{"compound": "CH₃CHOH adsorbed on Rh(111) already carrying 3.0 CH₂CHCH₂ adsorbates per square nanometre", "system": "supercell area of 1.01 nm²", "method": "optB88-vdW//rev-vdW-DF2", "remark": "the same calculation in rev-vdW-DF2 missed its lab check on clean surfaces", "formation energy w.r.t. CH₄(g) + H₂O(g) + H₂(g) [eV]": 1.65, "weakening of adsorption relative to the clean surface (positive if weaker) [eV]": 0.40}